Calculated properties

Fe<sub>2</sub>P<sub>2</sub>O<sub>7</sub>·2H<sub>2</sub>O (space group No. 14)
functional: r²SCAN+U
theoretical lowest direct bandgap: 3.43 eV

C5H4AgF3N2O3S (space group C2/c)
functional: HSE06
theoretical lowest direct bandgap: 3.09 eV
theoretical E<sub>g</sub> (with SOC): 3.07 eV

Ba<sub>4</sub>O<sub>10</sub>Ti<sub>3</sub> (space group No. 139)
functional: GW (G₀W₀@r²SCAN)
theoretical lowest direct bandgap: 3.62 eV
quasiparticle renormalization factor Z at the VBM: 0.73
Z<sub>CBM</sub>: 0.74
theoretical E<sub>g</sub> (with SOC): 3.43 eV
theoretical smallest direct gap including spin–orbit coupling (SOC): 3.57 eV

CuPt-type In<sub>0.5</sub>Ga<sub>0.5</sub>P
functional: GW (G₀W₀@r²SCAN)
theoretical lowest direct bandgap: 1.59 eV
quasiparticle renormalization factor Z at the VBM: 0.77
Z<sub>CBM</sub>: 0.79
theoretical E<sub>g</sub> (with SOC): 1.56 eV
theoretical smallest direct gap including spin–orbit coupling (SOC): 1.56 eV
lab value: band gap = 1.8 eV (CuPt-ordered, 298 K, approximate, spontaneously ordered sample), band gap = 1.85 eV (CuPt-ordered, 298 K, ordered alloy, smallest gap observed)